First-principles data

compound  symmetry  system  method  remark  E_surf [J/m2]
Ca8N5  C2/m  (111) surface  r²SCAN  -  0.58
monoclinic Th2BaS5 (1 1 0) surface  P2_1/c  -  r2SCAN+rVV10  -  0.79
tetragonal MoSn2O6 (1 1 0) surface  P4_2/mnm  -  r²SCAN  -  1.11
tetragonal TiHf4N4 (3 1 0) surface  I4/m  -  r²SCAN  -  1.74
rhombohedral BiBa2SbO6 (0001) surface  R-3  -  r²SCAN  perhaps lowered by a distortion  0.77
Sr3CaGe8  R32  (11-20) surface  r²SCAN  -  0.66
tetragonal GaIn3Te4 (1 1 0) surface  I-42m  -  r²SCAN  may be polar  0.33
ScNi8P2  C2/m  (20-1) surface, no spin  r²SCAN  -  2.11
Na2Y2O(BO3)2  P21/c  (100) surface  r²SCAN  -  0.74
tetragonal Mo5Ge3 (1 1 0) surface  I4/mcm  -  GGA-PBEsol  -  1.92
tetragonal SnBaK2Te4 (2 1 1) surface  I-42m  -  r²SCAN  -  0.32
monoclinic AlRbS3 (1 1 0) surface  Cc  -  r²SCAN  -  0.11
triclinic CuPbAsO4 (1 1 1) surface  P-1  -  r2SCAN+U  -  0.34
tetragonal TaIrO4 (2 1 1) surface  I4_1md  -  r²SCAN  may be polar  1.70
monoclinic Bi2OF4 (3 1 0) surface  C2/c  -  r2SCAN+rVV10  -  0.56
Ca3Zr2O7  Cmcm  (001) surface  r²SCAN  may be polar  2.92
rhombohedral AlFe3Mn4 (10-11) surface  R-3m  -  r²SCAN  -  1.80
tetragonal Zn4CdTe5 (1 0 0) surface  I-4m2  -  r2SCAN+rVV10  -  0.42
monoclinic Ni8Fe2Ge (5 1 -1) surface  C2/m  -  r²SCAN  -  1.96
Y5HfN5  C2/m  (010) surface  r²SCAN  -  1.04
tetragonal InCo2Zr2 (1 1 1) surface  P4/mbm  -  r²SCAN  -  1.88
cubic Cd3Na (1 1 0) surface  Fm-3m  -  r2SCAN+rVV10  -  0.59
triclinic Zr5Mg2O12 (1 1 2) surface  P-1  -  r²SCAN  -  0.94
cubic Tl2SeCl6 (2 1 1) surface  Fm-3m  -  r²SCAN  perhaps lowered by a distortion  0.12